{"formula": "ZrNi2Ge2", "sg": "I4/mmm", "xc": "r²SCAN", "formation energy from the elements [eV atom⁻¹]": -0.59}
{"formula": "LaCoInGaBi", "sg": "Pmm2", "case": "2 + 2 superlattice", "xc": "PET-OMat-S (machine-learned potential)", "formation energy from the elements [eV atom⁻¹]": -0.39}
{"formula": "NbMoWAl", "sg": "P4/mmm", "case": "1 + 1 superlattice", "xc": "HSE", "formation energy from the elements [eV atom⁻¹]": 0.00}
{"formula": "TiWCoCu", "sg": "Pm", "xc": "r²SCAN", "remark": "doubtful", "formation energy from the elements [eV atom⁻¹]": 0.05}
{"formula": "CsKGa2Pb2", "sg": "P4mm", "xc": "GGA-PBEsol", "formation energy from the elements [eV atom⁻¹]": -0.14}
{"formula": "LuAgTe2", "sg": "P-3m1", "xc": "r²SCAN", "formation energy from the elements [eV atom⁻¹]": -1.00}
{"formula": "AgGaS2", "sg": "P3m1", "xc": "PET-OMat-S (machine-learned potential)", "formation energy from the elements [eV atom⁻¹]": -0.37, "experiment": "AgGaS2 (I-42d): formation enthalpy -302.8 kJ/mol (298 K, EMF)"}
{"formula": "Ca2LiCdGa6", "sg": "P-4m2", "case": "2 + 2 superlattice", "xc": "r²SCAN", "formation energy from the elements [eV atom⁻¹]": -0.43}
{"formula": "HfPb2", "sg": "Cmcm", "xc": "GGA-PBEsol", "formation energy from the elements [eV atom⁻¹]": 0.06}
{"formula": "ScAlTe2", "sg": "P-6m2", "case": "2 + 2 superlattice", "xc": "GGA-PBEsol", "formation energy from the elements [eV atom⁻¹]": -0.69}
{"formula": "Y4AlGaSn4", "sg": "Pmmm", "case": "1 + 1 superlattice", "xc": "MS0", "remark": "doubtful: it includes the strain energy of another functional's geometry", "formation energy from the elements [eV atom⁻¹]": -0.70}
{"formula": "ZrCd6", "sg": "Fm-3m", "xc": "GGA-PBEsol", "formation energy from the elements [eV atom⁻¹]": 0.02}
{"formula": "Zr2InN", "sg": "R-3m", "xc": "vdW-DF2", "remark": "doubtful: it includes the strain energy of another functional's geometry", "formation energy from the elements [eV atom⁻¹]": -0.99}
{"formula": "Ga4Se3STe2", "sg": "Cm", "xc": "PBEsol+D3", "remark": "doubtful: it includes the strain energy of another functional's geometry", "formation energy from the elements [eV atom⁻¹]": -0.50}
{"formula": "CrIrCo", "sg": "P21/m", "xc": "MACE-MPA-0 (machine-learned potential)", "formation energy from the elements [eV atom⁻¹]": -0.09}
{"formula": "VAgAu", "sg": "C2/m", "case": "2 + 2 superlattice", "xc": "PET-OMAD-S (machine-learned potential)", "formation energy from the elements [eV atom⁻¹]": 0.14}
{"formula": "anti-ThCr2Si2-type Gd2BiO2", "xc": "SOGGA", "remark": "doubtful: it includes the strain energy of another functional's geometry", "formation energy from the elements [eV atom⁻¹]": -2.71}
{"formula": "Pt2Mg3Ag3", "sg": "R-3m", "case": "1 + 1 superlattice", "xc": "PET-OMat-S (machine-learned potential)", "formation energy from the elements [eV atom⁻¹]": -0.36}
{"formula": "Rh3Ni", "sg": "Pm-3m", "xc": "MACE-MPA-0 (machine-learned potential)", "formation energy from the elements [eV atom⁻¹]": 0.04}
{"formula": "Y2Hf4C3N3", "sg": "P2/m", "case": "1 + 1 superlattice", "xc": "r²SCAN", "formation energy from the elements [eV atom⁻¹]": -1.55}
{"formula": "Sr2RuNbO6", "sg": "Fm-3m", "xc": "SevenNet-l3i5 (machine-learned potential)", "formation energy from the elements [eV atom⁻¹]": -2.36}
{"formula": "Cd2HfAlPd4", "sg": "P4/mmm", "case": "1 + 1 superlattice", "xc": "RPA@r2SCAN", "formation energy from the elements [eV atom⁻¹]": -0.61}
{"formula": "HfTiAg2", "sg": "P21/m", "case": "4 + 4 superlattice", "xc": "r²SCAN", "formation energy from the elements [eV atom⁻¹]": -0.07}
{"formula": "CoPdMnNi", "sg": "R3m", "case": "1 + 1 superlattice", "xc": "r²SCAN", "remark": "doubtful", "formation energy from the elements [eV atom⁻¹]": 0.00}
{"formula": "Yb4Bi2O", "sg": "I4/mmm", "xc": "SevenNet-l3i5 (machine-learned potential)", "formation energy from the elements [eV atom⁻¹]": -1.57}
{"formula": "HfZrNb4N2", "sg": "P21/m", "case": "2 + 2 superlattice", "xc": "HSE", "formation energy from the elements [eV atom⁻¹]": -0.88}
{"formula": "HfZrB4", "sg": "P6/mmm", "case": "1 + 1 superlattice", "xc": "MS2", "remark": "doubtful: it includes the strain energy of another functional's geometry", "formation energy from the elements [eV atom⁻¹]": -1.03}
{"formula": "Pb2CdSnS4", "sg": "P2/m", "xc": "r²SCAN", "formation energy from the elements [eV atom⁻¹]": -0.59}
{"formula": "Cu2C2N2SeS", "sg": "Pc", "case": "2 + 2 superlattice", "xc": "r²SCAN", "formation energy from the elements [eV atom⁻¹]": 0.16}
{"formula": "LaRhBC", "sg": "P4/nmm", "xc": "r²SCAN", "formation energy from the elements [eV atom⁻¹]": -0.54}
{"formula": "SrYLuH8", "sg": "Pmm2", "case": "2 + 2 superlattice", "xc": "r²SCAN", "formation energy from the elements [eV atom⁻¹]": -0.49}
{"formula": "Mg2Pt2AlGa", "sg": "P-6m2", "case": "1 + 1 superlattice", "xc": "r²SCAN", "formation energy from the elements [eV atom⁻¹]": -0.80}